Compound	Symmetry	Case	Functional	Result
In2NP	P3m1, No. 156	-	LAK	density of states within about 0.2 eV of the Fermi energy 0.075 states/eV per atom
ordered Al0.25In0.5Ga0.25As	P-42m, No. 111	+1.6% [001] uniaxial strain	SevenNet-l3i5 (machine-learned potential)	atomic volume 26.8 A^3/atom
InGaAlAs3	Pmm2, No. 25	-0.75% [001] uniaxial strain	DFT (PBEsol)	largest As–ligand distance in the first coordination shell 2.611 angstrom
ordered In0.5Ga0.5P	P3m1, No. 156	(0001) biaxial strain, ε = +0.8%	MACE-MPA-0 (machine-learned potential)	strain energy Es 1.319 meV atom⁻¹; mean biaxial stress (tension positive) 1.095 GPa